{"formula": "HfZrO4", "sg": "Pc", "case": "Al on Hf's site next to W on Hf's site, polar orthorhombic phase, Hf and Zr in alternate (001) planes, charge 0, spin 1/2, about C1 symmetry, nucleus: O with 1 W at 1.94 Å, 1 Zr at 2.21 Å and 1 Hf at 2.24 Å, 1.94 Å from the atom with the most spin", "xc": "PBEsol on HSE06 geometries", "isotropic ¹⁷O hyperfine coupling a [MHz]": 2.15, "axial ¹⁷O hyperfine coupling b (A∥ = a + 2b) [MHz]": -8.65, "quadrupole coupling eQVzz/h of ¹⁷O [MHz]": 3.32, "net spin on the atom (in its Voronoi cell) [electrons]": 0.067}
{"formula": "hafnium silicate", "sg": "I41/amd", "case": "F replacing O complexed with P replacing Si, charge +1, spin 1/2, about Cs symmetry, nucleus: O with 1 Si at 1.64 Å and 2 Hf at 2.13 to 2.28 Å, 2.78 Å from the atom with the most spin, mean of 2 alike", "xc": "HSE06 hybrid DFT", "remark": "this charge is never the stable one", "isotropic ¹⁷O hyperfine coupling a [MHz]": -22.1, "axial ¹⁷O hyperfine coupling b (A∥ = a + 2b) [MHz]": -8.20, "quadrupole coupling eQVzz/h of ¹⁷O [MHz]": -2.72, "field-gradient asymmetry η": 0.71, "net spin on the atom (in its Voronoi cell) [electrons]": 0.053, "net s spin on the atom (in its PAW sphere) [electrons]": 0.003}
{"formula": "m-zirconium dioxide", "case": "C replacing O complexed with La replacing Zr, charge 0, spin 1/2, on the O site with 4 Zr at a mean 2.21 Å, about C1 symmetry, nucleus: O with 4 Zr at 2.20 to 2.24 Å, 2.72 Å from the atom with the most spin", "xc": "PBEsol on HSE06 geometries", "isotropic ¹⁷O hyperfine coupling a [MHz]": -3.75, "axial ¹⁷O hyperfine coupling b (A∥ = a + 2b) [MHz]": -2.29, "quadrupole coupling eQVzz/h of ¹⁷O [MHz]": 0.66, "net spin on the atom (in its Voronoi cell) [electrons]": 0.014}
{"formula": "quartz-type germania", "case": "F replacing O complexed with a vacant Ge site, charge 0, spin 1/2, about C1 symmetry, nucleus: O with 1 Ge at 1.77 Å, with the most spin", "xc": "PBEsol on HSE06 geometries", "isotropic ¹⁷O hyperfine coupling a [MHz]": -16.3, "axial ¹⁷O hyperfine coupling b (A∥ = a + 2b) [MHz]": -114, "quadrupole coupling eQVzz/h of ¹⁷O [MHz]": -11.4, "net spin on the atom (in its Voronoi cell) [electrons]": 0.800}
{"formula": "baddeleyite-type hafnia", "case": "Ca replacing Hf complexed with N replacing O, charge -2, spin 1/2, on the O site with 4 Hf at a mean 2.20 Å, about C1 symmetry, nucleus: O with 3 Hf at 2.04 to 2.17 Å, 2.77 Å from the atom with the most spin", "xc": "HSE06 hybrid DFT", "isotropic ¹⁷O hyperfine coupling a [MHz]": -9.47, "axial ¹⁷O hyperfine coupling b (A∥ = a + 2b) [MHz]": -5.59, "quadrupole coupling eQVzz/h of ¹⁷O [MHz]": -0.72, "field-gradient asymmetry η": 0.53, "net spin on the atom (in its Voronoi cell) [electrons]": 0.033, "net s spin on the atom (in its PAW sphere) [electrons]": 0.001}
{"formula": "bixbyite indium(III) oxide", "sg": "Ia-3", "case": "Tc replacing In, charge +1, spin 3/2, on the In site with 6 O at a mean 2.18 Å, about S6 symmetry, nucleus: O with 4 In at 2.15 to 2.20 Å, 4.51 Å from the atom with the most spin, mean of 6 alike", "xc": "HSE06 hybrid DFT", "isotropic ¹⁷O hyperfine coupling a [MHz]": -0.31, "axial ¹⁷O hyperfine coupling b (A∥ = a + 2b) [MHz]": -0.13, "quadrupole coupling eQVzz/h of ¹⁷O [MHz]": 1.17, "field-gradient asymmetry η": 0.35, "net spin on the atom (in its Voronoi cell) [electrons]": 0.002, "net p spin on the atom (in its PAW sphere) [electrons]": 0.001}
{"formula": "α-aluminum oxide", "sg": "R-3c", "case": "Co replacing Al, charge +1, spin 1/2, about C3 symmetry, nucleus: O with 4 Al at 1.84 to 1.98 Å, 3.52 Å from the atom with the most spin, mean of 3 alike", "xc": "HSE06 hybrid DFT", "isotropic ¹⁷O hyperfine coupling a [MHz]": -0.59, "axial ¹⁷O hyperfine coupling b (A∥ = a + 2b) [MHz]": -0.45, "quadrupole coupling eQVzz/h of ¹⁷O [MHz]": 2.38, "field-gradient asymmetry η": 0.52, "net spin on the atom (in its Voronoi cell) [electrons]": 0.001, "net p spin on the atom (in its PAW sphere) [electrons]": 0.001}
{"formula": "wurtzite ZnO", "sg": "P63mc", "case": "S on O's site next to a vacancy of O, charge +1, spin 1/2, about Cs symmetry, nucleus: O with 4 Zn at 1.94 to 1.99 Å, 4.73 Å from the atom with the most spin, mean of 2 alike", "xc": "HSE06 hybrid DFT", "remark": "this charge is never the stable one", "isotropic ¹⁷O hyperfine coupling a [MHz]": -15.2, "axial ¹⁷O hyperfine coupling b (A∥ = a + 2b) [MHz]": -3.59, "quadrupole coupling eQVzz/h of ¹⁷O [MHz]": -0.84, "field-gradient asymmetry η": 0.62, "net spin on the atom (in its Voronoi cell) [electrons]": 0.022, "net s spin on the atom (in its PAW sphere) [electrons]": 0.002}
{"formula": "quartz (silica)", "sg": "P3221", "case": "Al replacing Si complexed with S replacing O, charge 0, spin 1/2, about C1 symmetry, nucleus: O with 2 Si at 1.62 Å, 3.11 Å from the atom with the most spin", "xc": "DD-PBE0 on HSE06 geometries", "isotropic ¹⁷O hyperfine coupling a [MHz]": -10.6, "axial ¹⁷O hyperfine coupling b (A∥ = a + 2b) [MHz]": -2.72, "quadrupole coupling eQVzz/h of ¹⁷O [MHz]": -5.49, "net spin on the atom (in its Voronoi cell) [electrons]": 0.020}
{"formula": "cubic yttria", "case": "Bi replacing Y, charge -1, spin 1/2, on the Y site with 6 O at a mean 2.28 Å, about C3 symmetry, nucleus: O with 4 Y at 2.25 to 2.32 Å, 5.69 Å from the atom with the most spin, mean of 3 alike", "xc": "PBEsol on HSE06 geometries", "remark": "this charge is never the stable one", "isotropic ¹⁷O hyperfine coupling a [MHz]": -1.72, "axial ¹⁷O hyperfine coupling b (A∥ = a + 2b) [MHz]": -0.34, "quadrupole coupling eQVzz/h of ¹⁷O [MHz]": -0.83, "net spin on the atom (in its Voronoi cell) [electrons]": 0.002}
{"formula": "zircon-type ZrSiO4", "case": "vacant O site complexed with H at an interstitial site, charge 0, spin 1/2, about Cs symmetry, nucleus: O with 1 Si at 1.62 Å and 2 Zr at 2.12 to 2.25 Å, 4.42 Å from the atom with the most spin, mean of 2 alike", "xc": "PBEsol on HSE06 geometries", "remark": "this charge is never the stable one", "isotropic ¹⁷O hyperfine coupling a [MHz]": -18.3, "axial ¹⁷O hyperfine coupling b (A∥ = a + 2b) [MHz]": -1.72, "net spin on the atom (in its Voronoi cell) [electrons]": 0.013}
{"formula": "rock-salt magnesium oxide", "case": "N replacing O complexed with Na replacing Mg, charge 0, spin 1, about C2v symmetry, nucleus: O with 5 Mg at 2.02 to 2.12 Å and 1 Na at 2.22 Å, 3.08 Å from the atom with the most spin, mean of 4 alike", "xc": "r²SCAN on HSE06 geometries", "remark": "in a test radical the isotropic part was over 25% off the all-electron value", "isotropic ¹⁷O hyperfine coupling a [MHz]": -2.17, "axial ¹⁷O hyperfine coupling b (A∥ = a + 2b) [MHz]": -2.75}
{"formula": "β-gallium(III) oxide", "case": "C replacing O complexed with C replacing O, charge +1, spin 1/2, on the O site with 3 Ga at a mean 1.91 Å and the O site with 3 Ga at a mean 1.91 Å, about Ci symmetry, nucleus: O with 3 Ga at 1.83 to 1.92 Å, 2.9 Å from the atom with the most spin, mean of 2 alike", "xc": "r²SCAN on HSE06 geometries", "remark": "in a test radical the isotropic part was over 25% off the all-electron value", "isotropic ¹⁷O hyperfine coupling a [MHz]": -7.94, "axial ¹⁷O hyperfine coupling b (A∥ = a + 2b) [MHz]": -2.37}
{"formula": "anatase (titanium dioxide)", "case": "Cr replacing Ti, charge +2, spin 1, about Cs symmetry, nucleus: O with 1 Cr at 1.87 Å and 2 Ti at 2.00 to 2.01 Å, 1.87 Å from the atom with the most spin, mean of 2 alike", "xc": "HSE06 hybrid DFT", "remark": "a lower, rearranged state exists; the ground state is unsure", "isotropic ¹⁷O hyperfine coupling a [MHz]": -5.18, "axial ¹⁷O hyperfine coupling b (A∥ = a + 2b) [MHz]": -5.21, "quadrupole coupling eQVzz/h of ¹⁷O [MHz]": -3.74, "field-gradient asymmetry η": 0.11, "net spin on the atom (in its Voronoi cell) [electrons]": 0.072, "net s spin on the atom (in its PAW sphere) [electrons]": 0.002}